Simulation summary

a-In–Ga–Zn–O with cation ratio In:Ga:Zn = 2:1:1, O atom (bonded to 2 In and 1 Ga at 1.87 to 2.14 Å), quenched sample no. 7, free of defects by HSE06 on r2SCAN geometries (remark: such values missed their lab check; a learned potential made the glass) => C_Q(¹⁷O) 6.21 MHz